Calculated properties

Calculations on thermal ALD of Cu on Cu(111) using Cu(dmap)2 followed by H₂O₂ (doses: 10 Pa for 2 s then 100 Pa for 10 s, with 5 s purges, dmap: 1-dimethylamino-2-propoxide) with a mean-field microkinetic model on optB88-vdW//rev-vdW-DF2 (worse than guessing on published processes) (remark: this model missed its lab check; deposition by the precursor itself is probably false at low temperatures; the precursor already loosens a ligand as it lands; the model has no sink for the precursor's carbon, so any that stays limits growth; saturation is unsure, as dense layers rebuild the surface; unlimited, CVD-like growth from an endless supply of gas) yield a net Cu deposition per ALD cycle at 300 °C of 120000 atoms/nm².